MoTa$_2$N$_3$ (space group P-6m2), neutral molybdenum on the tantalum site (MoTa), 24-atom simulation cell, with respect to the elemental phases | DFT (LDA) (remark: doubtful: it includes the strain energy of another functional's geometry) | formation energy: 1.49 eV
CuAgLi$_4$ (space group Amm2) | DFT-HSE06 | theoretical band gap: 0.00 eV
VSiO$_3$ (space group C2/c) | optPBE-vdW (remark: not the ground state) | magnetic moment: 0.60 μB/atom
GaFe$_2$AgTe$_4$ (space group I-42m), rhodium substituting for iron (RhFe), 1 out of 8 | DFT-PBEsol (remark: doubtful: the moment doesn't fit the electron count, so bands are partly filled on this k-mesh) | density of states within about 0.4 eV of the Fermi level: 0.702 states/eV per atom | spin polarisation near the Fermi level: -2.08 % | net spin moment of the cell: 2.038 μB | largest spin moment on one atom: 2.843 μB
W2Mo (space group I4/mmm) | r²SCAN+SOC | density of states within about 0.2 eV of the Fermi level: 0.435 states/eV per atom | mean Fermi velocity: 7.279 10⁵ m/s
Rh$_2$Sr (space group P6$_3$/mmc) | WC | density of states within about 0.4 eV of the Fermi level: 1.062 states/eV per atom
Ta$_5$Sb$_4$ (space group I4/m) | MS1 (remark: doubtful: it includes the strain energy of another functional's geometry) | formation energy: -0.19 eV/atom
GaIn$_2$PSb$_2$ (space group P3m1), neutral antimony vacancy (VSb) (next to 3 Ga and 1 In), 24-atom host supercell | r²SCAN+D3(BJ) | theoretical gap between filled and empty levels: 0.000 eV
Cu$_2$IrMg$_4$ (space group R-3m), (0001) surface plane, 14.1-Å-thick slab | DFT-HSE06 | theoretical band gap: 0.00 eV
NbMoSn4 (space group I4/mcm), Sb substituting for Sn, 1 in 16 | optB88-vdW (remark: doubtful: it includes the strain energy of another functional's geometry) | substitution energy: -0.10 eV
BaBr$_2$F$_8$ (space group I-4), neutral barium vacancy (VBa) (8-fold site), 44-atom host supercell | DFT-PBEsol | net spin moment of the cell: 2 μB | largest spin moment on one atom: 0.073 μB
Ni$_6$CoZr (space group P4/mmm) | DFT-PBEsol | magnetic moment: 0.43 μB/atom